Calculated properties

We ran r2SCAN+U on Pb3Mn2V2SiO12 [I41/acd] (remark: the magnetic order is undecided) and found that its magnetic moment per atom is 0.50 μB per atom.
When Mo3Se4 [No. 148] is calculated with r2SCAN+rVV10, the formation energy per atom is -0.59 eV/atom.
When BaPtSi2P [I4mm] is calculated with PBEsol, the formation energy per atom is -0.77 eV/atom.
We ran linear response in PBEsol on Hf3Ti2NbN6 [No. 12] and found that its total EPC strength is 0.88.